First-principles data

Q: What does r²SCAN+rVV10 give for Sn3P2Se6 (space group P-3)?
A: The reflectance at 450 nm is 40 %, the reflectance at 550 nm is 40 %, the reflectance at 633 nm is 38 % and the reflectance at 650 nm is 38 %.

Task: estimate the r2SCAN result for Au$_6$Bi$_5$ (space group Cmmm).
Answer: reflectance at 450 nm 66 %, reflectance at 550 nm 70 %, reflectance at 633 nm 69 % and reflectance at 650 nm 69 %

Task: estimate the r2SCAN result for YAuSn (space group P6$_3$mc).
Answer: reflectance at 450 nm 56 %, reflectance at 550 nm 57 %, reflectance at 633 nm 56 % and reflectance at 650 nm 55 %

Task: estimate the r2SCAN result for Pt$_4$Ge$_2$Bi$_3$ (space group C2/m).
Answer: reflectance at 450 nm 58 %, reflectance at 550 nm 60 %, reflectance at 633 nm 61 % and reflectance at 650 nm 61 %

Task: estimate the r2SCAN result for CaPdN (space group P4$_2$/mmc).
Answer: reflectance at 450 nm 29 %, reflectance at 550 nm 30 %, reflectance at 633 nm 39 % and reflectance at 650 nm 40 %

Task: estimate the r2SCAN result for CaTa$_4$Se$_8$ (space group R$\bar{3}$m).
Answer: reflectance at 450 nm 19 %, reflectance at 550 nm 28 %, reflectance at 633 nm 48 % and reflectance at 650 nm 50 %

Q: What does r2SCAN give for La$_3$Ni$_2$Pt$_2$Ge$_4$ (space group Immm)?
A: The reflectance at 450 nm is 43 %, the reflectance at 550 nm is 37 %, the reflectance at 633 nm is 41 % and the reflectance at 650 nm is 42 %.

Q: What does r2SCAN give for Sc2NiAs2 (space group P63/mmc)?
A: The reflectance at 450 nm is 42 %, the reflectance at 550 nm is 43 %, the reflectance at 633 nm is 40 % and the reflectance at 650 nm is 40 %.

Task: estimate the r2SCAN result for Sr$_2$PdAu$_4$Ga$_3$ (space group P$\bar{4}$m2).
Answer: reflectance at 450 nm 61 %, reflectance at 550 nm 64 %, reflectance at 633 nm 65 % and reflectance at 650 nm 66 %

Q: What does r2SCAN give for MgRuAl (space group I4mm)?
A: The reflectance at 450 nm is 47 %, the reflectance at 550 nm is 41 %, the reflectance at 633 nm is 42 % and the reflectance at 650 nm is 43 %.

Q: What does r2SCAN give for Mg$_2$Ag$_3$Al (space group Cmcm)?
A: The reflectance at 450 nm is 72 %, the reflectance at 550 nm is 67 %, the reflectance at 633 nm is 61 % and the reflectance at 650 nm is 59 %.

Task: estimate the r2SCAN result for Ca$_2$Pt$_3$Si (space group R$\bar{3}$m).
Answer: reflectance at 450 nm 59 %, reflectance at 550 nm 62 %, reflectance at 633 nm 65 % and reflectance at 650 nm 66 %

Q: What does r2SCAN give for Mg$_2$Rh$_3$Sn$_2$ (space group R3m)?
A: The reflectance at 450 nm is 43 %, the reflectance at 550 nm is 55 %, the reflectance at 633 nm is 60 % and the reflectance at 650 nm is 61 %.

Q: What does r2SCAN give for CaAuSi (space group C2/m)?
A: The reflectance at 450 nm is 49 %, the reflectance at 550 nm is 48 %, the reflectance at 633 nm is 49 % and the reflectance at 650 nm is 50 %.

Task: estimate the r2SCAN result for VCr2B6 (space group P6/mmm).
Answer: reflectance at 450 nm 44 %, reflectance at 550 nm 57 %, reflectance at 633 nm 59 % and reflectance at 650 nm 60 %

Task: estimate the r2SCAN result for SrSc$_4$S$_6$ (space group Cmcm).
Answer: reflectance at 450 nm 23 %, reflectance at 550 nm 14 %, reflectance at 633 nm 10 % and reflectance at 650 nm 10 %

Task: estimate the r2SCAN result for CeZn$_{11}$ (space group I4$_1$/amd).
Answer: reflectance at 450 nm 66 %, reflectance at 550 nm 65 %, reflectance at 633 nm 67 % and reflectance at 650 nm 67 %

Q: What does r2SCAN give for Ni$_2$SnGe (space group P$\bar{6}$m2)?
A: The reflectance at 450 nm is 48 %, the reflectance at 550 nm is 59 %, the reflectance at 633 nm is 55 % and the reflectance at 650 nm is 55 %.

Q: What does r2SCAN give for CaCuGe (space group P-6m2)?
A: The reflectance at 450 nm is 53 %, the reflectance at 550 nm is 40 %, the reflectance at 633 nm is 55 % and the reflectance at 650 nm is 58 %.

Task: estimate the r2SCAN result for CaPd$_3$In$_2$ (space group P6$_3$/mmc).
Answer: reflectance at 450 nm 44 %, reflectance at 550 nm 53 %, reflectance at 633 nm 70 % and reflectance at 650 nm 72 %

Task: estimate the r2SCAN result for ScZn$_3$ (space group Cmcm).
Answer: reflectance at 450 nm 51 %, reflectance at 550 nm 58 %, reflectance at 633 nm 63 % and reflectance at 650 nm 63 %

Q: What does r2SCAN give for BaZn$_2$GaAl (space group I4mm)?
A: The reflectance at 450 nm is 52 %, the reflectance at 550 nm is 54 %, the reflectance at 633 nm is 52 % and the reflectance at 650 nm is 50 %.

Q: What does r²SCAN+rVV10 give for AgInSbSe$_4$ (space group Imma)?
A: The reflectance at 450 nm is 39 %, the reflectance at 550 nm is 34 %, the reflectance at 633 nm is 31 % and the reflectance at 650 nm is 31 %.

Task: estimate the r2SCAN result for Y$_3$Pd$_4$In$_4$ (space group Immm).
Answer: reflectance at 450 nm 55 %, reflectance at 550 nm 49 %, reflectance at 633 nm 52 % and reflectance at 650 nm 54 %

Q: What does r²SCAN+rVV10 give for CsCdBi (space group P4/nmm)?
A: The reflectance at 450 nm is 42 %, the reflectance at 550 nm is 49 %, the reflectance at 633 nm is 39 % and the reflectance at 650 nm is 38 %.

Q: What does r²SCAN+rVV10 give for Rb$_2$Sc$_2$Bi$_2$S (space group I4/mmm)?
A: The reflectance at 450 nm is 38 %, the reflectance at 550 nm is 37 %, the reflectance at 633 nm is 31 % and the reflectance at 650 nm is 32 %.

Q: What does r2SCAN give for La$_5$InAl$_4$ (space group P4/mmm)?
A: The reflectance at 450 nm is 69 %, the reflectance at 550 nm is 57 %, the reflectance at 633 nm is 58 % and the reflectance at 650 nm is 60 %.

Q: What does r2SCAN give for Zn$_4$Ga (space group R$\bar{3}$m)?
A: The reflectance at 450 nm is 80 %, the reflectance at 550 nm is 80 %, the reflectance at 633 nm is 88 % and the reflectance at 650 nm is 89 %.

Q: What does r²SCAN+rVV10 give for La$_5$YSe$_6$ (space group C2/m)?
A: The reflectance at 450 nm is 16 %, the reflectance at 550 nm is 29 %, the reflectance at 633 nm is 43 % and the reflectance at 650 nm is 50 %.

Q: What does r2SCAN give for Sc5SiS5 (space group C2/m)?
A: The reflectance at 450 nm is 30 %, the reflectance at 550 nm is 29 %, the reflectance at 633 nm is 30 % and the reflectance at 650 nm is 31 %.

Q: What does r2SCAN give for Hf$_2$Mn$_3$Al (space group P6$_3$/mmc)?
A: The reflectance at 450 nm is 54 %, the reflectance at 550 nm is 54 %, the reflectance at 633 nm is 56 % and the reflectance at 650 nm is 56 %.

Q: What does r2SCAN give for DyGa$_3$ (space group R$\bar{3}$m)?
A: The reflectance at 450 nm is 66 %, the reflectance at 550 nm is 68 %, the reflectance at 633 nm is 69 % and the reflectance at 650 nm is 69 %.